* 4H-CGe: WC calculated energy gap 2.05 eV
* Al2B3N5 (space group No. 160), -2.25% (0001) biaxial strain: r2SCAN meta-GGA calculated energy gap 3.01 eV
* As4MgSn2Zn (space group No. 82), +1% (100) biaxial strain: DFT-LDA (remark: doubtful: the gap is so narrow that the bands may be crossed or inverted) calculated energy gap 0.06 eV
* AgMgScTe3 (space group No. 8): HSE03 calculated energy gap 2.06 eV
* NbRbS3 (space group No. 36): r²SCAN0 calculated energy gap 1.49 eV
* S (space group P3221), +1.5% uniaxial strain along [0001], other dimensions held: r²SCAN+D3(BJ) calculated energy gap 2.00 eV [measured: unstrained S (Fddd): band gap 2.65 eV (298 K)]
* LiGeP (space group P3m1): r2SCAN meta-GGA calculated energy gap 0.76 eV
* Ag2AuLu3Pd6 (space group No. 12): vdW-DF2 calculated energy gap 0.00 eV